{"compound": "In6As5N", "space_group": "P31m", "method": "BEEF-vdW", "lowest zone-center optical phonon frequency (negative if imaginary) [1/cm]": 43.70}
{"compound": "MoVSi2C4", "space_group": "P3m1", "system": "under 4 GPa", "method": "DFT-PBEsol", "lowest zone-center optical phonon frequency (negative if imaginary) [1/cm]": 77.94}
{"compound": "In4GaP4Bi", "space_group": "Imm2", "method": "DFT-PBEsol", "lowest zone-center optical phonon frequency (negative if imaginary) [1/cm]": 16.41}
{"compound": "Sn3Cd2O8", "space_group": "C2/m", "system": "under 1.5 GPa", "method": "DFT-r2SCAN", "lowest zone-center optical phonon frequency (negative if imaginary) [1/cm]": 100.7, "orientationally averaged electronic relative permittivity ε_r,∞": 3.960, "n_avg (long-wavelength limit, mean over directions)": 1.990}